Computed values

With r2SCAN+U, we obtain for Co2HAsO6 (P1) a hole effective mass at 11° from the c axis of 6.1 m0, an effective hole mass along a direction 15 degrees from the crystallographic b axis of 11 m0 and a hole effective mass at 7 degrees from the direction perpendicular to the bc plane of 25 m0.

Calculations on LaTaN3 (P21/c) with r2SCAN meta-GGA yield a valence-band hole effective mass at an angle of 10° to a of 0.75 m0, an effective mass of holes at 10° to the ab-plane normal of 1.0 m0 and a hole effective mass along b of 1.6 m0.

Calculations on KMgCoCl5 (C2/c) with r2SCAN+U+rVV10 yield a hole effective mass along b of 14 m0, a valence-band hole effective mass at an angle of 7° to a of 16 m0 and an effective mass of holes at 7° to the ab-plane normal of 21 m0.

In the lab, SiC (4H, P63mc) shows a hole mass of 0.66 m_e (in the basal plane, uppermost valence band, optically detected cyclotron resonance) and a hole mass of 1.75 m_e (along c). With r2SCAN meta-GGA, we obtain for 14H-SiC (P3m1) a hole effective mass in the ab plane of 1.2 m0 and a mh* (∥ c) of 2.9 m0.

Calculations on ordered SrI0.5Cl1.5 (Amm2) with r2SCAN+rVV10 yield a hole effective mass along b of 2.9 m0, a mh* (∥ c) of 3.5 m0 and an a-axis hole effective mass of 3.9 m0.

With r2SCAN meta-GGA, we obtain for KNaAs2O6 (C2/c) an a-axis hole effective mass of 4.4 m0, a hole effective mass along b of 24 m0 and an effective hole mass along the ab-plane normal of 26 m0.

Calculations on BaCa2PuCl8 (P2/m) with r2SCAN+rVV10 yield a hole effective mass along b of 8.7 m0.

With r2SCAN meta-GGA, we obtain for KLiZnS2 (I-4m2) a hole effective mass in the ab plane of 2.2 m0 and a mh* (∥ c) of 0.89 m0.